Calculated properties

HSE06 on r²SCAN geometries predicts that β-Ga2O3 (C2/m) with Pb on 8.33% of the Ga sites (3.2×10²¹ cm⁻³) (periodic array of neutral dopants, site beside 6 O, at the undoped r2SCAN lattice, site symmetry m, no spin-orbit coupling) (remark: not checked against measurements) has a theoretical mean energy of the minority-spin Pb s level in the gap (above the valence band edge) of 4.09 eV, a theoretical bottom of the minority-spin Pb s level in the gap (above the valence band edge) of 3.76 eV, a theoretical top of the minority-spin Pb s level in the gap (above the valence band edge) of 4.25 eV, a filling of the minority-spin Pb s level in the gap of 0.0 % and a share on Pb of the minority-spin Pb s level in the gap of 41 %.